Calculated properties

Co4HfZrSi4 (space group C2/m, #12) by MACE-MPA-0 (machine-learned potential) => E_form -0.79 eV per atom